Computed values

trigonal Mg3BiSb [P3m1, no. 156] by r²SCAN with spin-orbit coupling → r2SCAN VBM valley splitting 0.000 meV
Cs2PtI6 [Fm-3m] by r²SCAN with spin-orbit coupling → r2SCAN VBM valley splitting 0.000 meV
GaHTe [Cmc21] by r²SCAN with spin-orbit coupling → r2SCAN VBM valley splitting 0.000 meV
rhombohedral Rb3SnBiH2 [R3m, no. 160] by r²SCAN with spin-orbit coupling → r2SCAN VBM valley splitting 0.000 meV